We ran GGA-PBE on AgSbSeTe (P3m1) (-1% biaxial strain in the (0001) plane) and found that its ε<sub>⊥</sub> (normal to the (0001) plane) is 1.028 %. We ran PBE+D3(BJ) on NbMo2ReS8 (P-6m2) (-1.5% biaxial strain in the (0001) plane) and found that its ε<sub>⊥</sub> (normal to the (0001) plane) is 0.540 %. When 2H-ZnSe (under biaxial strain of +2% in the (0001) plane) is calculated with GGA-PBEsol, the ε<sub>⊥</sub> (normal to the (0001) plane) is -1.199 %. We ran GGA-PBEsol on HgZn3S2Te2 (P3m1) (-1% biaxial strain in the (0001) plane) and found that its ε<sub>⊥</sub> (normal to the (0001) plane) is 0.663 %. We ran r²SCAN on TiMn<sub>2</sub> Laves phase (under biaxial strain of -1.5% in the (0001) plane) and found that its ε<sub>⊥</sub> (normal to the (0001) plane) is 1.536 %. When HgZnSTe (P3m1) (under biaxial strain of +1.5% in the (0001) plane) is calculated with r²SCAN, the ε<sub>⊥</sub> (normal to the (0001) plane) is -1.000 %. We ran PBE+D3(BJ) on TiPBr (P3m1) (-1.5% biaxial strain in the (0001) plane) and found that its ε<sub>⊥</sub> (normal to the (0001) plane) is 0.478 %. When Ge<sub>2</sub>SbGaTe<sub>5</sub> (P3m1) (under biaxial strain of +0.5% in the (0001) plane) is calculated with rev-vdW-DF2, the ε<sub>⊥</sub> (normal to the (0001) plane) is -0.641 %. When W<sub>2</sub>MoO<sub>9</sub> (P-3m1) (under biaxial strain of +1% in the (0001) plane) is calculated with GGA-PBE, the ε<sub>⊥</sub> (normal to the (0001) plane) is -1.142 %. When Hf<sub>2</sub>ZrMoN<sub>4</sub> (P3m1) (under biaxial strain of -1% in the (0001) plane) is calculated with GGA-PBEsol, the ε<sub>⊥</sub> (normal to the (0001) plane) is 0.693 %. We ran GGA-PBE on Ga<sub>5</sub>AlN<sub>4</sub>P<sub>2</sub> (P3m1) (under biaxial strain of -4.5% in the (0001) plane) and found that its ε<sub>⊥</sub> (normal to the (0001) plane) is 2.585 %. When ZnSiPAs (R3m) (under biaxial strain of -2% in the (0001) plane) is calculated with GGA-PBE, the ε<sub>⊥</sub> (normal to the (0001) plane) is 1.078 %. We ran GGA-PBEsol on LaLuO<sub>3</sub> (P3m1) (under biaxial strain of +0.75% in the (0001) plane) and found that its ε<sub>⊥</sub> (normal to the (0001) plane) is -0.860 %. When MnZnOTe (P3m1) (under biaxial strain of -2% in the (0001) plane) is calculated with GGA-PBE, the ε<sub>⊥</sub> (normal to the (0001) plane) is 1.813 %. We ran GGA-PBEsol on Ge<sub>5</sub>Si (P3m1) (under biaxial strain of -2% in the (0001) plane) and found that its ε<sub>⊥</sub> (normal to the (0001) plane) is 0.828 %. We ran GGA-PBEsol on Cu<sub>3</sub>TeS<sub>3</sub>Cl (R3m) (under biaxial strain of +1% in the (0001) plane) and found that its ε<sub>⊥</sub> (normal to the (0001) plane) is -0.752 %. We ran GGA-PBEsol on Mn<sub>5</sub>Si<sub>3</sub> (P6<sub>3</sub>/mcm) (under biaxial strain of +3% in the (0001) plane) and found that its ε<sub>⊥</sub> (normal to the (0001) plane) is -1.676 %. We ran PBE+D3(BJ) on WMoSe<sub>4</sub> (P-3m1) (under biaxial strain of +1.5% in the (0001) plane) and found that its ε<sub>⊥</sub> (normal to the (0001) plane) is -0.574 %. When MnFe<sub>2</sub> (P-3m1) (under biaxial strain of -1.5% in the (0001) plane) is calculated with DFT-LDA, the ε<sub>⊥</sub> (normal to the (0001) plane) is 0.780 %. We ran GGA-PBEsol on InGaAlP<sub>3</sub> (P3m1) (under biaxial strain of -1% in the (0001) plane) and found that its ε<sub>⊥</sub> (normal to the (0001) plane) is 0.548 %. When Ta<sub>4</sub>CN (P31m) (under biaxial strain of +1% in the (0001) plane) is calculated with GGA-PBEsol, the ε<sub>⊥</sub> (normal to the (0001) plane) is -0.758 %. When CdZnTe<sub>2</sub> (R3m) (under biaxial strain of -2.25% in the (0001) plane) is calculated with DFT-LDA, the ε<sub>⊥</sub> (normal to the (0001) plane) is 1.686 %. We ran GGA-PBE on CdZnS<sub>2</sub> (P3m1) (under biaxial strain of +1.2% in the (0001) plane) and found that its ε<sub>⊥</sub> (normal to the (0001) plane) is -0.819 %. We ran GGA-PBEsol on Li<sub>2</sub>MgMnPd<sub>4</sub> (R-3m) (under biaxial strain of -2.4% in the (0001) plane) and found that its ε<sub>⊥</sub> (normal to the (0001) plane) is 1.774 %.